With r²SCAN+SOC, we obtain for hexagonal In3Ir2RhZr3 (P-62m, hexagonal) (remark: doubtful: it includes the strain energy of another functional's geometry) a formation energy of -0.76 eV per atom.
Calculations on a S atom occupying an O lattice site (SO) (site 2 of 4) in orthorhombic Ga2GeO5 (Pnnm, orthorhombic) (1 in 20) with PBEsol yield a substitution energy of 3.18 eV.